SiH2CH3 adsorbed on Si-terminated CoSi2(111) precovered with 1.3 iPr-amd per nm², 1.49 nm² cell, iPr-amd: N,N'-diisopropylacetamidinate by rev-vdW-DF2 → q_ads (Bader) -0.05 e, work-function difference between the surface with and without the adsorbate -0.22 eV, highest harmonic wavenumber of the adsorbate 3028 1/cm
NH3 on Ir(111) with 2.9 preadsorbed CH2CHCH2 per nm², supercell area of 1.03 nm² by rev-vdW-DF2 → q_ads (Bader) 0.19 e, work-function difference between the surface with and without the adsorbate -0.26 eV, highest harmonic wavenumber of the adsorbate 3423 1/cm